Formula & Space group & Theory & Mean electron effective mass [electron masses] \\
\hline
K$_{2}$PmInCl$_{6}$ & No. 146 & r2SCAN+rVV10 & 3.10 \\
Tl3Sr2PaS6 & C2/m & r2SCAN+rVV10 & 27.00 \\
La$_{2}$AgInS$_{5}$ & No. 36 & r2SCAN meta-GGA & 0.54 \\
MoO(OH) & No. 11 & r2SCAN+U+rVV10 & 1.50 \\
CsGdMgTe$_{3}$ & No. 63 & r2SCAN+rVV10 & 27.00 \\
CoC6O2N6H8 & C2/m & r2SCAN+rVV10 & 4.90 \\
K$_{2}$Mg$_{2}$TeO$_{6}$ & No. 12 & r2SCAN meta-GGA & 0.53 \\
Mg$_{2}$CrWO$_{6}$ & No. 14 & r2SCAN+U & 1.10 \\
K$_{2}$NaMnCl$_{6}$ & No. 87 & r2SCAN+U+rVV10 & 8.40 \\
K$_{3}$Nd$_{3}$P$_{4}$S$_{16}$ & No. 15 & r2SCAN+rVV10 & 4.00 \\
Na$_{9}$O$_{2}$Br$_{3}$ & No. 164 & r2SCAN meta-GGA & 0.35 \\
Tl$_{2}$MgSnS$_{4}$ & No. 121 & r2SCAN+rVV10 & 0.38 \\
Fr$_{4}$KBr$_{5}$ & No. 87 & r2SCAN+rVV10 & 0.35 \\
Ba$_{2}$SbAt & No. 166 & r2SCAN+rVV10 & 0.41 \\
SrMgB$_{2}$O$_{5}$ & No. 14 & r2SCAN meta-GGA & 0.50 \\
FrEuBi & No. 129 & r2SCAN+rVV10 & 0.29 \\